Computed values

cyclo[CCH2CHCHCHCH2CH2CH]/θ-CuAl2(101), Al/Cu termination | rev-vdW-DF2 | shortest bond from adsorbate C to surface Al: 2.00 Å | shortest bond from adsorbate C to surface Cu: 2.18 Å | longest C-C bond length within the adsorbate: 1.54 Å
CCC on Al-terminated D0₂₃-ZrAl3(110) | rev-vdW-DF2 | shortest bond from adsorbate C to surface Al: 1.99 Å | shortest bond from adsorbate C to surface Zr: 2.44 Å | longest C-C bond length within the adsorbate: 1.32 Å